When a 2D sheet of GeS is calculated with rSCAN (remark: doubtful: it relaxed to a cell whose proportions differ from the given one's by over 8%), the ionization potential is 5.4 eV.
We ran SevenNet-l3i5 (machine-learned potential) on CdAl2GeO6 in R3 and found that its lowest optical phonon at the zone centre (negative if imaginary) is 114.8 cm⁻¹.
We ran HSE06@PBE on Mo2S3Se in P3m1 (+2.4% shear strain between [11-20] and [0001]) and found that its calculated smallest direct gap is 1.963 eV.
When CdMnSe2 in Pm is calculated with r2SCAN (remark: doubtful), the hole mass (harmonic mean over directions) is 0.433 m_e.
We ran SevenNet-l3i5 (machine-learned potential) on Sr2Ni2O5 in P4/mmm and found that its bulk modulus is 93 GPa.
We ran PBEsol on GeSnC in P3m1 and found that its volume is 18 Å³ per atom.
When Al3P2As in Cm is calculated with r2SCAN (remark: doubtful), the mean electron mass is 0.32 electron masses.
We ran PBEsol on In4As3Sb in Cm (-1% biaxial strain in the (001) plane) and found that its lattice constant a is 16.08 Å, its lattice constant b is 4.333 Å, its lattice constant c is 7.600 Å, its density is 5.679 g/cm³, its mean distance to the nearest neighbour is 2.650 Å and its shortest distance from As to its first shell of neighbours is 2.619 Å.
We ran rev-vdW-DF2 on BaPbO2 in Pma2 and found that its lattice constant a is 5.242 Å, its lattice constant b is 5.592 Å, its lattice constant c is 5.454 Å, its density is 7.822 g/cm³, its mean distance to the nearest neighbour is 2.348 Å and its shortest distance from O to its first shell of neighbours is 2.245 Å.
We ran PBE+D3(BJ) on Mg4AsI5 in I4/mmm and found that its mean electron mass is 0.34 electron masses.
We ran PBEsol on InGaAsSb in Pmm2 and found that its volume is 28 Å³ per atom.
We ran r2SCAN on AlBN2 in P3m1 (-4.5% biaxial strain in the (0001) plane) and found that its volume is 8 Å³ per atom.
When Sn2HfRuO6 in P4/mmm (on the lattice of Sn2HfZrO6) is calculated with WC, the density of states within about 0.2 eV of the Fermi level is 0.383 states/eV per atom, the spin polarisation near the Fermi level is -26.03 % and the largest spin moment on one atom is 1.110 μB.
When NbMoC in P4/nmm is calculated with WC, the calculated band gap is 0.0 eV.
We ran GW (G₀W₀@PBE) on SbB2N3 in P63/mcm and found that its calculated band gap is 0.9 eV.
We ran PBEsol on GaAl5Sb3As3 in Pm (+1% uniaxial strain along [001]) and found that its energy relative to the unstrained cell is 0.824 meV/atom and its uniaxial stress, positive in tension is 1.042 GPa.